Simulation summary

formula, case, method, remark, initial-state O 1s core-level binding energy shift relative to the O average in the defect-free film [eV], initial-state oxygen 1s core-electron binding energy minus that of the same atom without the defect [eV]
amorphous InGaZnO_x (In/Ga/Zn molar ratio 4/2/3), "O atom (bonded to 3 In and 1 Zn; 3.43 Å from the defect) at interstitial H (charge -1; as a hydroxyl; nearest metals Ga at 2.4 Å, Zn at 2.5 Å, Ga at 2.8 Å, Ga at 2.9 Å and In at 3.0 Å)", DFT-r2SCAN, "not checked against measurements; a learned potential made the glass; it may ionize in a larger cell; metals trap two of the electrons, and in HSE06 such forms are almost never as stable as charge +1; includes a lasting rearrangement of the glass; without the cell's charged background, about 0.2 eV higher per unit of positive charge; with the core hole its sign may differ", -0.06, -0.36